DFT results

crystal  space group  case  theory  remark  photon energy at α = 1 × 10⁴ cm⁻¹ [eV]
La3GaSe6  Cmc21  -  r2SCAN with independent particles and HSE06's gap, where absorption reaches 1 per μm  -  2.72
Ni2V4O9  Cc, no. 9  gap: HSE06, wavelength: 589, thickness: 50  r2SCAN+U with independent particles and HSE06's gap, where absorption reaches 1 per μm  -  1.63
AgIn2AsTe2  Cc, no. 9  -  r2SCAN with independent particles and HSE06's gap, where absorption reaches 1 per μm  -  0.87
Al2SbP  I-42d, no. 122  gap: own, wavelength: 589, thickness: 500  r2SCAN with independent particles and r2SCANh's gap, where absorption reaches 1 per μm  1.03 eV above the gap  2.97
Na2MgSnTe4  C2  -  r2SCAN+rVV10 with independent particles and G0W0's gap, where absorption reaches 1 per μm  by direct transitions alone, 0.26 eV above the indirect gap  2.46
InSbS4  P2/m, no. 10  gap: HSE06, wavelength: 589, thickness: 500  r2SCAN with independent particles and HSE06's gap, where absorption reaches 1 per μm  by direct transitions alone, 0.65 eV above the indirect gap  1.92
pseudobrookite-type CoTi2O5  -  -  r2SCAN+U with independent particles and r2SCAN+U's gap, where absorption reaches 1 per μm  0.43 eV above the gap  2.82
CsTaSBr4  C2, no. 5  -  r2SCAN with independent particles and HSE06's gap, where absorption reaches 1 per μm  by direct transitions alone, 0.23 eV above the indirect gap  3.46
CdGaPS  R3m, no. 160  -  r2SCAN+rVV10 with independent particles and HSE06's gap, where absorption reaches 1 per μm  -  2.26
LiMnTiO4  C2/c  -  r2SCAN+U with independent particles and r2SCAN+U's gap, where absorption reaches 1 per μm  by direct transitions alone, 0.23 eV above the indirect gap  1.88